Calculated properties

Formula; Case; Functional; Remark; Rice-Wang change in work of separation per solute atom, solute at its most stable site on either fracture surface (negative if embrittling) [eV]
B at the Σ5 (001) twist GB in fcc Cu; area per solute atom of 0.64 nm²; GGA-PBEsol; only its sign in r2SCAN was checked against measurements; 0.75